{"formula": "amorphous InGaZnO4 of low density (5.24 g/cm³)", "case": "Zn atom (with a share of the trapped electrons; neighbours O at 1.92 and 1.94 Å; nearest metal Ga at 2.55 Å; 1.4 Å from the defect) at an O vacancy (charge 0; the missing O was bonded to 1 Ga and 2 Zn; nearest metals Zn at 1.4 Å, Zn at 1.6 Å, Ga at 1.6 Å, Zn at 3.5 Å and Ga at 3.6 Å)", "xc": "LAK ΔSCF on r2SCAN geometries", "remark": "not checked against measurements; a learned potential made the glass", "Zn 2p XPS binding energy shift vs. the mean over Zn atoms in the defect-free film [eV]": 0.43}